DFT results

At the ωB97X-D3(BJ) level, the gas-phase reaction Ta(NH₂)I₄ + NH₃ → Ta(NH₂)₂I₃ + HI shows a TS entropy at 298 K and 1 bar relative to separated reactants (singlet pathway, step 2 of 2) of -147.9 J/(mol K) and a zero-point vibrational energy (ZPVE) of the transition state relative to the separated reactants for singlet step 2 of 2 of -9.2 kJ mol⁻¹.
According to ωB97X-D3(BJ), the gas-phase reaction Hf(CH3)2Cp2 + Si(OH)3(Si(OH)3) → Hf(Si(OH)3)(CH3)Cp2 + Si(OH)3(CH3) (second reactant: a molecular model of an oxygen vacancy, which is an Si-Si bond; surface modeled: silica) (remark: another of the model's groups binds in the highest saddle, which may lie too low) has a TS entropy at 298 K and 1 bar relative to separated reactants (singlet pathway, step 1 of 2) of -246.1 J/(mol K) and a zero-point vibrational energy (ZPVE) of the transition state relative to the separated reactants for singlet step 1 of 2 of 17.2 kJ mol⁻¹.
According to ωB97X-D3(BJ), the gas-phase reaction CoCp(CO)2 + Si(OCH3)(OSiH3)3 → Co(CH3O)(CO)2 + Si(OSiH3)3(cyclo[CHCHCHCHCH]) (second reactant: a molecular model of a methoxy group; surface modeled: silica) has a TS entropy at 298 K and 1 bar relative to separated reactants (singlet pathway, step 1 of 2) of -253.1 J/(mol K) and a zero-point vibrational energy (ZPVE) of the transition state relative to the separated reactants for singlet step 1 of 2 of 2.3 kJ mol⁻¹.
According to ωB97X-D3(BJ), the gas-phase reaction Ru(C2H5)Cp(CO)2 + Si(NH2)(OSiH3)3 → Ru(NHSi(OSiH3)3)Cp(CO)2 + C2H6 (second reactant: a molecular model of an amino group on oxide; surface modeled: silicon oxynitride) has a TS entropy at 298 K and 1 bar relative to separated reactants (singlet pathway, step 3 of 3) of -196.8 J/(mol K) and a zero-point vibrational energy (ZPVE) of the transition state relative to the separated reactants for singlet step 3 of 3 of 2.2 kJ mol⁻¹.